First-principles data

the gas-phase dissociative ionization e⁻ + HfCl2(OMe)2 → HfCl2(OMe) + OCH3⁺ (rearranged) + 2 e⁻ was studied in r2SCAN-D4//ωB97X-D3(BJ) (remark: not checked against measurements), where its thermochemical threshold at 0 K equals 12.49 eV.

Within ωB97M-V//ωB97X-D3(BJ), the gas-phase ion-pair formation e⁻ + Mo(NtBu)2(NMe2) → Mo(NtBu)(NMe2)⁻ + NtBu⁺ (rearranged) + e⁻ (remark: not checked against measurements) is found to have a thermochemical threshold at 0 K of 9.84 eV.

the gas-phase dissociative ionization e⁻ + AlCl2(NCO) → AlCl2⁺ + NCO + 2 e⁻ was studied in CCSD(T)//ωB97X-D3(BJ) (remark: not checked against measurements), where its thermochemical threshold at 0 K equals 13.04 eV.

Within B2GP-PLYP-D3(BJ)//ωB97X-D3(BJ), the gas-phase dissociative ionization e⁻ + SiMe2Cl → SiMe2 + Cl⁺ + 2 e⁻ (remark: not checked against measurements) is found to have a thermochemical threshold at 0 K of 16.70 eV.